With PBEsol at r2SCAN's lattice, we obtain for F<sub>i</sub> in c-In<sub>2</sub>O<sub>3</sub> (C3 geometry, q = -1) a mean distance from F to 3 In neighbours (for the defect's F, 80-site cell, one k-point) of 2.222 Å.